First-principles data

Within vdW-DF2, substitutional chlorine on the selenium site (next to 3 Ga) in trigonal In3GaSe2S2 in P3m1 (12.5% Cl-doped, under -3% (0001) epitaxial strain) (remark: doubtful: the moment doesn't fit the electron count, so bands are partly filled on this k-mesh) is found to have a total magnetization of the cell of 0.555 Bohr magnetons and a largest single-site spin moment (m_max) of 0.097 Bohr magnetons.
Within PBE, substitutional cobalt on the lithium site (site 1 of 3) in monoclinic Li4H3O3Br in P21/m (12.5% Co substitution) is found to have a total magnetization of the cell of 2 Bohr magnetons and a largest single-site spin moment (m_max) of 1.801 Bohr magnetons.
Within PBEsol, a neutral carbon self-interstitial in hexagonal SnC in P63mc (cell size N_atoms = 36) (remark: doubtful: the moment doesn't fit the electron count, so bands are partly filled on this k-mesh) is found to have a total magnetization of the cell of 1.815 Bohr magnetons and a largest single-site spin moment (m_max) of 0.184 Bohr magnetons.
Within PBE0, substitutional tin on the indium site (site 1 of 3) in rhombohedral ordered In1.5Al0.5S3 in R3 (1-in-9 replacement) (remark: doubtful) is found to have a total magnetization of the cell of 0.500 Bohr magnetons and a largest single-site spin moment (m_max) of 0.131 Bohr magnetons.
A neutral carbon-site vacancy in rhombohedral SiC in R3m (54-atom supercell at -1% (111) epitaxial strain) was studied in PBE, where its total magnetization of the cell equals 2 Bohr magnetons and its largest single-site spin moment (m_max) equals 0.167 Bohr magnetons.
A neutral Mo interstitial in 2H-MoS2 in P63/mmc (24-atom cell) was studied in PBE+D3(BJ) (remark: doubtful), where its total magnetization of the cell equals 0.215 Bohr magnetons and its largest single-site spin moment (m_max) equals 0.076 Bohr magnetons.
Substitutional phosphorus on the sulfur site in pyrite FeS2 in Pa-3 (6.25% P substitution) was studied in PBEsol, where its total magnetization of the cell equals 1 Bohr magnetons and its largest single-site spin moment (m_max) equals 0.287 Bohr magnetons.
Within PBEsol, neutral antisite gallium on the arsenic sublattice (next to 1 Ga and 3 In) in CuPt-type In0.5Ga0.5As (cell size N_atoms = 28) (remark: doubtful) is found to have a total magnetization of the cell of 0.246 Bohr magnetons and a largest single-site spin moment (m_max) of 0.026 Bohr magnetons.
Substitutional silicon on the aluminum site in alpha-AlF3 (1-in-8 replacement) was studied in PBEsol, where its total magnetization of the cell equals 1 Bohr magnetons and its largest single-site spin moment (m_max) equals 0.397 Bohr magnetons.
Cl substituting for O (site 2 of 2) in BaSr2Ti3O9 in P-3m1 (1 in 18) was studied in r2SCAN (remark: doubtful), where its total magnetization of the cell equals 0.131 Bohr magnetons and its largest single-site spin moment (m_max) equals 0.044 Bohr magnetons.
Within AM05, N substituting for O (2-fold site) in TiO2 in Pnma (6.25% N) is found to have a total magnetization of the cell of 1 Bohr magnetons and a largest single-site spin moment (m_max) of 0.681 Bohr magnetons.
Substitutional indium on the zinc site (site 3 of 5) in trigonal CdZn5S6 in P3m1 (1-in-15 replacement) was studied in HSE06 (remark: doubtful), where its total magnetization of the cell equals 0.500 Bohr magnetons and its largest single-site spin moment (m_max) equals 0.179 Bohr magnetons.
A neutral aluminum-site vacancy in monoclinic ordered Ga1.5Al0.5O3 in Cm (cell size N_atoms = 40) was studied in PBEsol, where its total magnetization of the cell equals 3 Bohr magnetons and its largest single-site spin moment (m_max) equals 0.464 Bohr magnetons.
A neutral As vacancy (next to 1 Al and 3 Ga) in GaAl4P3As2 in Cm (30-atom cell) was studied in PBE+D3 (remark: doubtful: the moment doesn't fit the electron count, so bands are partly filled on this k-mesh), where its total magnetization of the cell equals 0.501 Bohr magnetons and its largest single-site spin moment (m_max) equals 0.046 Bohr magnetons.
Within PBE+D3(BJ), substitutional phosphorus on the selenium site (site 4 of 5) in trigonal Bi6TeSe5 in P3m1 (1-in-15 replacement) (remark: doubtful) is found to have a total magnetization of the cell of 0.483 Bohr magnetons and a largest single-site spin moment (m_max) of 0.034 Bohr magnetons.
Within PBEsol, substitutional lead on the aluminum site in triclinic GaAlO3 in P-1 (1-in-6 replacement) is found to have a total magnetization of the cell of 0.925 Bohr magnetons and a largest single-site spin moment (m_max) of 0.241 Bohr magnetons.
Al6InGeP6As2 in P1 (middle pair) was studied in RPBE (remark: doubtful), where its total magnetization of the cell equals 0.262 Bohr magnetons and its largest single-site spin moment (m_max) equals 0.018 Bohr magnetons.
Within LDA, a neutral molybdenum-site vacancy (next to 6 Se) in trigonal WMoS2Se2 in P3m1 (cell size N_atoms = 36) is found to have a total magnetization of the cell of 0.006 Bohr magnetons and a largest single-site spin moment (m_max) of 0.001 Bohr magnetons.
O substituting for N (next to 3 Ge) in Ge3Si3N8 in P-6 (1 in 16) was studied in vdW-DF-cx (remark: doubtful), where its total magnetization of the cell equals 0.499 Bohr magnetons and its largest single-site spin moment (m_max) equals 0.059 Bohr magnetons.
Substitutional antimony on the silicon site in trigonal ZnSiN2 in P3m1 (biaxially strained by +1.2% in the ordered crystal's own (0001) plane, 1 out of 9) was studied in LDA, where its total magnetization of the cell equals 0.909 Bohr magnetons and its largest single-site spin moment (m_max) equals 0.193 Bohr magnetons.
Within LDA, a neutral Ga vacancy in AlGa2As3 in Cm (36-atom cell) (remark: doubtful) is found to have a total magnetization of the cell of 0.000 Bohr magnetons and a largest single-site spin moment (m_max) of 0.000 Bohr magnetons.
Substitutional carbon on the nitrogen site (site 2 of 6) in trigonal ordered In0.5Ga0.5N in P3m1 (1-in-18 replacement) was studied in PBE (remark: doubtful: the moment doesn't fit the electron count, so bands are partly filled on this k-mesh), where its total magnetization of the cell equals 0.751 Bohr magnetons and its largest single-site spin moment (m_max) equals 0.181 Bohr magnetons.
A neutral aluminum-site vacancy (next to 1 As and 3 Sb) in rhombohedral Al4PAsSb2 in R3m (cell size N_atoms = 32) was studied in PBE+D3 (remark: doubtful), where its total magnetization of the cell equals 0.099 Bohr magnetons and its largest single-site spin moment (m_max) equals 0.037 Bohr magnetons.
Within LDA, Cd substituting for Ag in AgNO3 in R3c (12.5% Cd) (remark: doubtful: the moment doesn't fit the electron count, so bands are partly filled on this k-mesh) is found to have a total magnetization of the cell of 0.703 Bohr magnetons and a largest single-site spin moment (m_max) of 0.044 Bohr magnetons.
Substitutional cobalt on the copper site (site 2 of 2) in orthorhombic KCu2VSe4 in Ama2 (25% Co substitution) was studied in TASK (remark: doubtful), where its total magnetization of the cell equals 2 Bohr magnetons and its largest single-site spin moment (m_max) equals 2.219 Bohr magnetons.
Within PBE, a neutral zirconium-site vacancy in cubic Cd2ZrO4 in Fd-3m (cell size N_atoms = 28) is found to have a total magnetization of the cell of 4.001 Bohr magnetons and a largest single-site spin moment (m_max) of 0.644 Bohr magnetons.
Substitutional manganese on the copper site (site 1 of 2) in kesterite Cu2ZnSnSe4 in I-4 (1-in-8 doping, with +2.4% equibiaxial strain parallel to (001)) was studied in PBEsol (remark: doubtful: the moment doesn't fit the electron count, so bands are partly filled on this k-mesh), where its total magnetization of the cell equals 4.444 Bohr magnetons and its largest single-site spin moment (m_max) equals 3.953 Bohr magnetons.
A neutral oxygen-site vacancy in tetragonal rutile VO2 (cell size N_atoms = 24) was studied in LDA (remark: doubtful), where its total magnetization of the cell equals 2.983 Bohr magnetons.
Within r2SCAN+rVV10, substitutional aluminum on the silicon site (site 6 of 6) in rhombohedral TiSi6C7 in R3m (5.56% Al substitution) (remark: doubtful) is found to have a total magnetization of the cell of 0.360 Bohr magnetons and a largest single-site spin moment (m_max) of 0.037 Bohr magnetons.
A neutral In vacancy in Y3InN4 in R-3m (under +1.2% of biaxial strain in the (0001) plane ({111} on the underlying cubic axes), 32-atom cell) was studied in PBEsol (remark: doubtful), where its total magnetization of the cell equals 1.063 Bohr magnetons.
Within LDA, substitutional niobium on the zirconium site in t-ZrO2 (1-in-8 replacement) is found to have a total magnetization of the cell of 0.971 Bohr magnetons and a largest single-site spin moment (m_max) of 0.407 Bohr magnetons.
Sb substituting for Se (next to 1 As and 2 Hg) in Hg3AsSe4I in P63mc (1 in 16) was studied in PBE+D3(BJ) (remark: doubtful), where its total magnetization of the cell equals 0.107 Bohr magnetons and its largest single-site spin moment (m_max) equals 0.017 Bohr magnetons.